Calculated properties

Within r²SCAN, CsRh4GeSiAs (P4/nmm) is found to have a bulk modulus of 65 GPa.
Within r²SCAN, WNiP2 (P63/mmc) is found to have a density of 9.42 g/cm³, an energy above competing phases of -46 meV/atom, a cohesive energy of 5.36 eV/atom and a states at Fermi level of 0.24 per eV per atom.
Within r2SCAN+rVV10, PbSbTeSeI (P321) is found to have a formation energy of -0.42 eV per atom.
A neutral Pb vacancy in KNaPb4Bi2Se4S4 (P2/m) (Pb-rich) was studied in r²SCAN, where its formation energy equals 2.85 eV.
Sc2CaO3F (Cmcm) was studied in GGA-PBEsol, where its bulk modulus equals 135 GPa.
Hf5Y3N9 (Cm) was studied in r²SCAN, where its shear modulus equals 129 GPa and its Young's modulus equals 318 GPa.
Ta3Hf3N8 (P-6) was studied in r²SCAN, where its density equals 10.14 g/cm³, its energy above competing phases equals 211 meV/atom, its cohesive energy equals 7.19 eV/atom and its states at Fermi level equals 0.43 per eV per atom.
Bi2Sn8HgIr9 (P-3m1) was studied in r²SCAN, where its volume equals 21.3 Å³ per atom.